First-principles data

| crystal | symmetry | case | functional | remark | ΔEf [eV] |
|---|---|---|---|---|---|
| K5PtAuO2 | P4/mmm | neutral H interstitial (H_i), 36-atom cell, from the pure elements | mBEEF | doubtful: it includes the strain energy of another functional's geometry | -0.09 |
| Li2HgBr4 | P-42m | neutral Li vacancy (V_Li), 28-atom cell, from the pure elements | LAK | doubtful: it includes the strain energy of another functional's geometry | 4.58 |